Computed values

r²SCAN-D4/SMD//B3LYP-D4 with 12 explicit outer waters run on the aqueous equilibrium [Mn(H2O)6]²⁺ + Cl⁻ ⇌ [MnCl(H2O)5]⁺ + H2O (remark: the same calculation in ωB97M-V/SMD missed its lab check; the method's mean absolute error on like measurements is 1.9 log units) finished: base-10 logarithm of the binding constant K at 25 °C = -0.3
r²SCAN+rVV10 run on iron-doped Hf0.5Zr0.5O2 in the polar Pca2_1 phase, Fe on 6.25% of cation sites with compensating V_O on 1.56% of O sites, stress-free, one quasi-random Hf15Zr15Fe2O63 cell (remark: not checked against measurements) finished: polycrystalline bulk modulus in the Hill approximation = 194 GPa, Hill shear modulus, G_H = 102 GPa
ωB97M-V/SMD//B3LYP-D4 run on the aqueous cleavage of the Si-N bond of Si(NH2)2F-N(SiH3)2 (a cluster model of silicon nitride) by water, 3 further explicit waters, in pure water, associative path (remark: this method missed its lab check) finished: ΔE(IM3, adduct) relative to separated reactants = -39.8 kJ mol⁻¹, electronic energy of the fourth transition state relative to the separated reactants (Si-O forms and H transfer) = -33.7 kJ/mol, electronic energy of the adduct formed as the fourth intermediate, taking the reactants at infinite separation as zero = -123.1 kJ mol⁻¹, electronic energy of the fifth transition state relative to the separated reactants (H transfer) = -52.8 kJ/mol, electronic energy of INT5 (adduct) relative to the isolated reactants = -56.1 kJ mol⁻¹, electronic energy of the sixth transition state relative to the separated reactants (H transfer) = -42.2 kJ/mol
HSE06 on r²SCAN geometries run on amorphous oxide with a metal composition of In:Ga:Zn = 2:3:1, Zn atom (neighbours O at 1.99, 2.01, 2.03 and 2.10 Å; H at 1.86 Å; nearest metal Ga at 2.81 Å; 1.86 Å from the defect) at interstitial H (charge 0; as H on metal; nearest metals Zn at 1.9 Å, Zn at 1.9 Å, In at 2.8 Å, In at 3.0 Å and Ga at 3.2 Å) (remark: a learned potential made the glass; this form is never the stable one in HSE06) finished: local s spin magnetization inside the PAW sphere = -0.006 electrons, α minus β p-electron population in the atom's PAW sphere = 0.012 electrons, on-site d spin population (PAW sphere) = 0.047 electrons
transition-state theory on optB88-vdW//r²SCAN+rVV10 run on Cl-terminated Si(100)-(2×1), one Cl per surface dimer atom, tricarbonyl(2,3-dimethylbutadiene)ruthenium adsorbed, 1.18 nm² cell, gas at 10 Pa (remark: not checked against measurements) finished: log10 of the equilibrium fractional coverage of the molecular (non-dissociated) precursor state at 250 °C, ignoring its reactions = -8.0
rev-vdW-DF2//r²SCAN+rVV10 run on amorphous HfO2 with 6.7 OH/nm², reaction O-H* + ZrCp(NMe2)3 → O-Zr(C5H5)(NMe2)2* + HNMe2 (first ligand exchange), 1.19 nm² cell (remark: r2SCAN+rVV10 missed its lab check on barriers; a barrierless path may exist; one patch of a glass that a learned potential made) finished: ΔE‡ (from the adsorbed state) = 0.09 eV, saddle-point energy relative to the separated reactants = -1.22 eV
rev-vdW-DF2 run on breakdown of CCCC already adsorbed on Si-terminated NiSi2(111) into CCC* and adsorbed C (remark: not checked against measurements; the surface itself rearranges) finished: reaction energy for separately adsorbed reactants and products = 1.25 eV
dielectric-dependent range-separated hybrid r²SCAN run on an adatom of Ti on free-standing monolayer 2H-WTe2 (remark: a charge is only barely stable) finished: favoured charge state q for E_F in the middle of the gap = 0.00 e, highest thermodynamically stable charge state = 2 e, lowest accessible stable charge state q = 0.00 e
B3LYP-D4/C-PCM run on aqueous cleavage of the Si-O bond of SiF3-OSO2OH (a cluster model of SiO2 in sulfuric acid) by OH⁻, 3 further explicit waters, etchant at 1 mol/L, associative path (remark: this method missed its lab check) finished: G(top) − G(bottom) at 25 °C for the two points that set the ωB97M-V barrier = 21.1 kJ mol⁻¹
r²SCAN+rVV10//rev-vdW-DF2 run on reaction SiH2Cl2* → SiHCl2* + H* on Si-terminated CoSi2(111) precovered with 6.3 CH2CHCH2 per nm², 1.12 nm² cell (remark: the same calculation in rev-vdW-DF2 missed its lab check on clean surfaces' barriers; the surface itself rearranges; an adsorbed state may be short-lived; the search may have missed a lower arrangement of the layer; the barrier may be too low, as DFT didn't follow the whole path; a lower path may have been missed) finished: E_a,rev (from separately adsorbed products) = 1.03 eV
a mean-field microkinetic model on RPBE//rev-vdW-DF2 (worse than guessing on published processes) run on [RhCl(CO)2]2 + N2H4 thermal ALD of Rh on an Rh(111) substrate, doses: 10 Pa for 2 s then 100 Pa for 10 s, with 5 s purges (remark: this model missed its lab check; the model has no sink for the precursor's carbon, so any that stays limits growth; no growth of Rh; that may be false, as this functional puts deposition too far uphill; not yet steady) finished: net growth per cycle of rhodium at a deposition temperature of 100 °C = 0.0080 atoms/nm²
r²SCAN+rVV10 run on 180° domain wall on the (11-20) plane in wurtzite Zn0.667Mg0.333O, the armchair inversion boundary, one random arrangement of 240 sites finished: cell length a (monodomain) = 3.239 Å, single-domain lattice constant c = 5.158 Å
DFT-PBEsol run on (101) surface of α-cristobalite SiO2 with 4.9 Q³ silanols/nm², band of the O-H stretch of weakly hydrogen-bonded OH bonded to Si (the lower in wavenumber of 2 such; one mode per cell) at the reacting site after the step Hf-O-H* + ZrCl4 → Hf-O-ZrCl3* + HCl (earlier: HfCl4 binds at O-H and loses Cl as HCl, then H2O replaces the grafted group's Cl with OH, releasing HCl (three times)), 1.6 nm² cell (remark: such values missed their lab check in r2SCAN+rVV10; the product may have lower forms) finished: ω_harm = 3391 cm⁻¹
transition-state theory on r²SCAN+rVV10 (no better than guessing on published processes) run on bare Mo(110) versus 4H-SiC(0001), with one H on each top Si atom, initial uptake of MoO2Cl2 after the inhibitor aniline (100 Pa; a layer with a one-molecule gap in each cell wherever it stays), precursor at 10 Pa (remark: this method missed its lab check on sticking probabilities; first steps on ideal surfaces, not a film's selectivity; this approach missed its lab check on selectivity; uptake on Mo(110) may be too high) finished: log10 of the uptake rate on Mo(110) over that on H-terminated SiC (250 °C) = 13.3
r²SCAN+rVV10//rev-vdW-DF2 run on reaction Al(N(CH3)2)Cl2* → Al(N(CH3)2)Cl* + Cl* on Al-terminated θ-CuAl2(001) (remark: the same calculation in rev-vdW-DF2 missed its lab check) finished: intrinsic activation energy of the surface step, from the adsorbed reactant = 0.48 eV, transition-state energy relative to the gas-phase reactant = -1.99 eV
rev-vdW-DF2//r²SCAN+rVV10 run on AlMe2Cl adsorbed on hydroxylated bixbyite In2O3(111), with 3.4 bridging OH per nm², coverage 0.56 per nm², intact (remark: not checked against measurements; at best metastable, as a reacted form is lower in r2SCAN+rVV10) finished: adsorption energy relative to ½ [AlMe2Cl]2 = -1.63 eV